Simulation summary

optB86b-vdW run on TaNb2MoW12 [#69] finished: electronic density of states near the Fermi level (within about 0.4 eV) = 0.439 states/eV per atom
DFT (PBEsol) run on vanadium(III) oxychloride, sheet, +4.8% biaxial strain in its plane finished: workfunction = 5.59 eV
HSE06 hybrid DFT run on Li2HgBr4 [Fmm2] finished: lattice parameter a = 8.489 angstrom, lattice constant b = 8.490 angstrom, c-axis length = 11.78 angstrom, mass density = 4.178 g/cc, nearest-neighbor distance averaged over all atoms = 2.559 angstrom
v2-sregTM run on Sr2Au10AlGa [#115] finished: electronic density of states near the Fermi level (within about 0.4 eV) = 0.340 states/eV per atom
MACE-MPA-0 (machine-learned potential) run on Hf2MoMn3 [#166] finished: formation energy = -0.26 eV atom⁻¹
r2SCAN meta-GGA run on BaAu2 [#191] (remark: doubtful) finished: ⟨v_F⟩ = 7.197 10⁵ m/s
PET-MAD-S 1.6 (machine-learned potential) run on Sc2AuAl [#123], on the lattice of Sc2AuIn finished: single-crystal elastic constant C44 = 46.14 GPa, ν (Hill average) = 0.282, longitudinal wave velocity of the polycrystalline aggregate = 4.192 km/s, transverse wave speed c_T in a polycrystalline solid = 2.309 km/s, Debye temperature from elastic constants = 277.9 K
HSE06 hybrid DFT run on BaSrCl4 [#123], +0.8% biaxial strain in the (110) plane finished: lattice parameter a = 5.076 angstrom, c-axis length = 7.264 angstrom, mass density = 3.253 g/cc, nearest-neighbor distance averaged over all atoms = 3.094 angstrom, min. Ba–1NN distance = 3.163 angstrom, first-shell Ba bond distance (max.) = 3.163 angstrom
optB88-vdW run on C6H5IN2 [#2] (remark: doubtful) finished: m_e* = 4.11 m_e
PET-OMAD-S (machine-learned potential) run on SnZnSeTe [#9] finished: atomic volume = 26.9 Å³ per atom
r2SCAN meta-GGA run on Cr2TaHfC4 [#10] (remark: not the ground state) finished: longitudinal wave velocity of the polycrystalline aggregate = 7.046 km/s, transverse wave speed c_T in a polycrystalline solid = 4.307 km/s, Debye temperature from elastic constants = 648.0 K
HSE06 hybrid DFT run on AgSbSe [Pnma], +1.6% uniaxial strain along [001] finished: atomic volume = 29.8 Å³ per atom